optB88-vdW gives monoclinic ordered ScIn0.5Ga0.5S3 [Pm, no. 6] a directionally averaged hole effective mass (harmonic mean) of 0.749 m_e, a shear modulus (VRH average) of 12.35 GPa, an E_Hill of 32.40 GPa, a highest Γ-point phonon frequency of the simulation cell of 377.6 1/cm and a Poisson's ratio νH in the Hill approximation of 0.312. DFT (r2SCAN) predicts that Y2CN2O2 [P-3m1] (+1.5% biaxial strain in the (0001) plane) has a calculated direct gap Eg,dir of 4.274 eV. DFT-PBEsol gives monoclinic Ge2 O8 Sn1 Zn2 [C2/m, no. 12] a total (electronic + ionic) dielectric constant of 12.3. MS2 gives CsAlSi [P-6m2] a V/N of 32.3 Å³ per atom. PET-OMat-S (machine-learned potential) gives Cs2PbMnBr6 [P-3m1] an elastic stiffness constant C11 of 13.88 GPa, an elastic stiffness constant C12 of 5.84 GPa, an elastic stiffness constant C13 of 2.35 GPa, an elastic stiffness constant C33 of 30.45 GPa and an elastic stiffness constant C44 of -0.66 GPa. DFT (r2SCAN) predicts that hexagonal Ge1 Hf2 N1 [P63/mmc, no. 194] (-1.2% biaxial strain in the (0001) plane) (remark: without LO-TO splitting) has a highest-frequency Γ mode without LO–TO splitting of 536 1/cm. DFT (LDA) predicts that orthorhombic Mg1 Pb4 S5 [Immm, no. 71] (remark: doubtful: it includes the strain energy of another functional's geometry) has an E_form of -0.76 eV atom⁻¹. HISS gives orthorhombic Au3 Bi1 Sb1 Sn1 [Cmcm, no. 63] (remark: doubtful: this method may have relaxed the cell to another structure than the given one) a D(E) averaged from about 0.4 eV below to about 0.4 eV above EF of 0.345 states/eV per atom. DFT-PBEsol gives hexagonal C2 Hf1 Si1 [P63mc, no. 186] (at 2.5 GPa) a wavenumber of the lowest-lying optical phonon at the Brillouin zone centre (negative if imaginary) of 42.12 1/cm. SevenNet-0 (machine-learned potential) predicts that cubic H6 Ir1 Na1 Pb1 [F-43m, no. 216] has an E_form of -0.24 eV atom⁻¹. r²SCAN+rVV10 predicts that monoclinic ordered SrPb2Te2.5S0.5 [C2/m, no. 12] has a directionally averaged hole effective mass (harmonic mean) of 0.220 m_e. hybrid DFT (HSE06) gives chalcopyrite MgGeP2 a calculated band gap of 2.12 eV. In the lab, MgGeP2 (sphalerite, F-43m) shows a band gap of 2.0 eV. WC+SOC gives Al2ScSn [P4/mmm] a calculated band gap of 0.00 eV. optB88-vdW predicts that SnHfS4 [R3m] has a V/N of 22.4 Å³ per atom. DFT-PBEsol predicts that InAg6Al [P-6m2] has a D(E) averaged from about 0.2 eV below to about 0.2 eV above EF of 0.296 states/eV per atom. MACE-MPA-0 (machine-learned potential) predicts that orthorhombic ordered Zn0.5Cd0.5S0.25Se0.25Te0.5 [Fmm2, no. 42] has an E_form of -0.56 eV atom⁻¹. r²SCAN+D3(BJ) gives InGa5P3Sb3 [P3m1] a V/N of 25.0 Å³ per atom. rVV10 gives monoclinic ordered ZnMo0.5W0.5S4 [P2, no. 3] a calculated band gap of 0.00 eV. PBE0 predicts that orthorhombic Be1 Hg1 Mg1 Se3 [Imm2, no. 44] has a calculated band gap of 2.53 eV. DFT (r2SCAN) predicts that GeSi2 [P-3m1] (at 0.5 GPa) has a lattice parameter a of 3.889 Å, a length of lattice vector c of 9.515 Å, a density ρ of 3.433 g/cm³, an average nearest-neighbor distance ⟨dNN⟩ of 2.365 Å, a shortest bond length from Ge to its first coordination sphere of 2.387 Å and a longest Ge bond length in the first coordination shell of 2.401 Å. hybrid DFT (HSE06) gives cubic Ag3 Pt1 [Pm-3m, no. 221] (+1% biaxial strain in the (111) plane) a calculated band gap of 0.00 eV. SevenNet-0 (machine-learned potential) gives LaCoSi [P4/nmm] (remark: without LO-TO splitting) a highest-frequency Γ mode without LO–TO splitting of 362 1/cm. HISS+SOC gives tetragonal Sn1 Te4 Ti1 [I-4, no. 82] a calculated direct gap Eg,dir of 1.137 eV. PET-OMat-S (machine-learned potential) gives tetragonal F5 Mo1 Na2 O1 [I4mm, no. 107] a V/N of 19.5 Å³ per atom.